{"compound": "CoCr2Te4", "system": "(001) film, about 12 Å thick (on the ordered crystal's own axes), with S for the outermost Te", "method": "r²SCAN", "density of states within about 0.2 eV of the Fermi level [states/eV per atom]": 0.404, "spin polarisation near the Fermi level [%]": 84.47, "largest spin moment on one atom [μB]": 3.373}
{"compound": "C5Ta4W", "space_group": "C2/m, #12", "system": "(1 0 0) face, 18.0-Å-thick slab", "method": "HSE06", "density of states within about 0.2 eV of the Fermi level [states/eV per atom]": 0.255}